Calculations on the point defect Co_Fe in hexagonal Fe3GaSi2 (P6/mmm) (x_Co = 16.7%) with PBEsol+DMFT yield a largest lasting moment of a d shell in the paramagnet of 1.005 μB and a largest instantaneous moment of a d shell of 1.888 μB.

With PBEsol+DMFT, we obtain for Mo substituting for Au in TiAu2 (I4/mmm) (1 in 18) a largest lasting moment of a d shell in the paramagnet of 0.575 μB and a largest instantaneous moment of a d shell of 1.787 μB.

Calculations on tetragonal chromium mononitride (I4/mmm) with PBEsol+DMFT yield a largest lasting moment of a d shell in the paramagnet of 2.738 μB and a largest instantaneous moment of a d shell of 2.970 μB.

With PBEsol+DMFT, we obtain for monoclinic NiAu2Sn4(0 0 1) (C2/m) (thickness t = 5.8 Å) a largest lasting moment of a d shell in the paramagnet of 0.077 μB, a largest instantaneous moment of a d shell of 0.962 μB and a mass enhancement of the quasiparticles of 1.056.

Calculations on monoclinic Mn2Ni2Co (Cm) with PBEsol+DMFT yield a largest lasting moment of a d shell in the paramagnet of 0.786 μB, a largest instantaneous moment of a d shell of 2.205 μB and a mass enhancement of the quasiparticles of 1.881.

With PBEsol+DMFT, we obtain for the point defect Fe_Mn in monoclinic Mg5MnS6 (C2/m) (1 out of 4) a largest lasting moment of a d shell in the paramagnet of 4.792 μB and a largest instantaneous moment of a d shell of 4.813 μB.

Calculations on tetragonal MgTi2Nb (P4/mmm) with PBEsol+DMFT yield a largest lasting moment of a d shell in the paramagnet of 0.224 μB, a largest instantaneous moment of a d shell of 1.763 μB and a mass enhancement of the quasiparticles of 1.189.

Calculations on the point defect V_Ti^{0} (next to 6 Al and 8 Ti) in rhombohedral Ti3Al2 (R-3m) (35-atom supercell) with PBEsol+DMFT yield a largest lasting moment of a d shell in the paramagnet of 0.491 μB and a largest instantaneous moment of a d shell of 1.710 μB.

With PBEsol+DMFT, we obtain for D019 Fe3Ga (P63/mmc) a largest lasting moment of a d shell in the paramagnet of 1.669 μB and a largest instantaneous moment of a d shell of 2.287 μB.

Calculations on NbTi3O8 (Immm) with PBEsol+DMFT yield a largest lasting moment of a d shell in the paramagnet of 0.061 μB and a largest instantaneous moment of a d shell of 1.137 μB.

Calculations on CoNi5Ga2 (I4/mmm) with PBEsol+DMFT yield a largest lasting moment of a d shell in the paramagnet of 0.922 μB, a largest instantaneous moment of a d shell of 1.579 μB and a mass enhancement of the quasiparticles of 2.118.

Calculations on monoclinic Ba2RuO2Se2 (C2/m) with PBEsol+DMFT yield a largest lasting moment of a d shell in the paramagnet of 1.745 μB and a largest instantaneous moment of a d shell of 2.147 μB.

Calculations on the point defect Cu_Co (site 2 of 2) in tetragonal Co3Pd (I4/mmm) (x_Cu = 6.67%) with PBEsol+DMFT yield a largest lasting moment of a d shell in the paramagnet of 1.438 μB and a largest instantaneous moment of a d shell of 1.824 μB.

With PBEsol+DMFT, we obtain for the point defect Cu_Zn in orthorhombic MnZnSnSe4 (Imma) (1 out of 4) a largest lasting moment of a d shell in the paramagnet of 4.413 μB and a largest instantaneous moment of a d shell of 4.467 μB.

Calculations on rhombohedral YRh4Ga2Al (R-3m) with PBEsol+DMFT yield a largest lasting moment of a d shell in the paramagnet of 0.006 μB and a largest instantaneous moment of a d shell of 1.164 μB.

With PBEsol+DMFT, we obtain for the point defect Ru_Mg^{0} (10-fold site) in monoclinic Mg3Y4Ru2 (P2/m) (36-atom supercell) a largest lasting moment of a d shell in the paramagnet of 0.088 μB and a largest instantaneous moment of a d shell of 1.489 μB.